compound & symmetry & theory & remark & crystallographic density D$_x$ [g/cm^3] \\
\hline
VRh$_5$Ga$_4$ & Cmmm & r²SCAN & - & 10.3 \\
Sr$_2$CuIn$_7$ & P$\bar{4}$m2 & r²SCAN & - & 6.38 \\
YMg$_6$Zn$_2$ & P4/mmm & r²SCAN & elastically unstable & 3.12 \\
NiPd(NH$_3$)$_4$(C$_2$O$_4$)$_2$·4H$_2$O & I222 & r²SCAN+U+rVV10 & - & 2.13 \\
BaAg$_6$Te$_4$ & Cm & r²SCAN+rVV10 & - & 7.25 \\
Ti2GeO6 & Ibam & r²SCAN & - & 2.83 \\
BaRhO$_2$ & Cmcm & r²SCAN & - & 6.68 \\
Sr2YbTaO6 & P21/c & r²SCAN & - & 7.51 \\